* InGaZnO₄ with an amorphous structure, O atom (bonded to 1 In, 1 Ga and 2 Zn; 2.82 Å from the defect) at an O vacancy holding one H (charge +1; as H on metal; the missing O was bonded to 2 In, 1 Ga and 1 Zn; nearest metals In at 2.0 Å, Zn at 2.1 Å, Ga at 2.2 Å, In at 2.8 Å and Zn at 3.2 Å): DFT (r2SCAN) (remark: such values missed their lab check; a learned potential made the glass; the sign means little, as η is near 1) ¹⁷O quadrupolar coupling constant C_Q -2.57 MHz, quadrupolar asymmetry 0.92